Calculations on triclinic VO2F·H2O [P1] with r2SCAN+rVV10 yield a bulk elastic modulus of 42 GPa.

With DFT (r2SCAN), we obtain for hexagonal Zr3Fe3SiP2 [P-62m] a maximum on-site magnetic moment of 2.22 Bohr magnetons, a magnetic polarization J of 0.00 T, a magnitude of the spin polarisation of the Fermi-level density of states of 0.00 % and an energy by which FM order is favored over the best competing order of -106 meV per magnetic atom.

With DFT (r2SCAN), we obtain for tetragonal CsScIr5Ge2 [P4/mmm] an average volume per atom of 20.4 Å³ per atom.

With r2SCAN+D4, we obtain for trigonal HfSiTe [P-3m1] an interlayer sliding barrier of 1.65 meV/Å² and a sliding energy barrier (higher value if there are two interlayer gaps) of 1.65 meV/Å².

With DFT (r2SCAN), we obtain for a neutral Nd vacancy in SrNd2Os3Si9 [Cm] (Nd-rich) a formation enthalpy of 5.29 eV.

Calculations on cubic Ca2SiS4 [Fd-3m] with DFT (r2SCAN) yield a bulk elastic modulus of 68 GPa.

With DFT (r2SCAN), we obtain for tetragonal CsPt4Si4 [I4/m] a modulus of rigidity of 60 GPa and an elastic modulus of 156 GPa.

With DFT (r2SCAN), we obtain for triclinic K3Na3LiAl3Ge2O12 [P1] an average volume per atom of 13.7 Å³ per atom.